DFT results

At the SevenNet-0 (machine-learned potential) level, Br6HgLaRb [P312, no. 149] (at 1 GPa) (remark: without LO-TO splitting) shows a highest zone-center phonon of 149 cm⁻¹.
At the DFT-PBEsol level, AlN3Zr4 [Pm-3m, no. 221] (remark: without LO-TO splitting) shows a highest zone-center phonon of 550 cm⁻¹.
According to DFT-r2SCAN, Ag2HgS3SnTe [Cm, no. 8] (remark: without LO-TO splitting) has a highest zone-center phonon of 329 cm⁻¹.
At the MACE-MPA-0 (machine-learned potential) level, In4BAs5 [I-4] (remark: without LO-TO splitting) shows a highest zone-center phonon of 393 cm⁻¹.
At the PET-OMat-S (machine-learned potential) level, Ti3Co2Ag3 [P-62m] (on the lattice of Ti3Co2Cu3) (remark: without LO-TO splitting) shows a highest zone-center phonon of 288 cm⁻¹.
According to DFT-PBEsol, ordered Cd0.8Zn0.2S0.6Se0.4 [Imm2, no. 44] (remark: without LO-TO splitting) has a highest zone-center phonon of 306 cm⁻¹.
According to SevenNet-0+D3(BJ) (machine-learned potential), CuS2Y [P3m1, no. 156] (remark: without LO-TO splitting) has a highest zone-center phonon of 341 cm⁻¹.
At the DFT-PBEsol level, Al5Cu4Ir [P4/m, no. 83] (remark: without LO-TO splitting) shows a highest zone-center phonon of 381 cm⁻¹.
According to DFT-r2SCAN, CuPtVW [Pmmm, no. 47] (remark: without LO-TO splitting) has a highest zone-center phonon of 237 cm⁻¹.
According to EAM (force field), Pd2Ta3 [I4/mmm, no. 139] (-1% biaxial strain in the (001) plane) (remark: without LO-TO splitting) has a highest zone-center phonon of 164 cm⁻¹.
According to DFT-r2SCAN, MgZrFe4 [F-43m] (remark: without LO-TO splitting) has a highest zone-center phonon of 304 cm⁻¹.
According to DFT-PBEsol, TaSi3CGe3 [R3m] (remark: without LO-TO splitting) has a highest zone-center phonon of 625 cm⁻¹.
According to DFT-HSE06, Al3Ir2PdTi3 [P-62m, no. 189] (remark: without LO-TO splitting) has a highest zone-center phonon of 379 cm⁻¹.
According to PET-OMat-S (machine-learned potential), CoZnZr [Imma, no. 74] (remark: without LO-TO splitting) has a highest zone-center phonon of 308 cm⁻¹.
According to DFT (LDA), C3Mg2 [C2/m, no. 12] (+3% biaxial strain in the (100) plane) (remark: without LO-TO splitting) has a highest zone-center phonon of 1741 cm⁻¹.
At the GAM level, ordered In0.5Ga0.25Al0.25P [P3m1, no. 156] (at 6 GPa) (remark: without LO-TO splitting) shows a highest zone-center phonon of 468 cm⁻¹.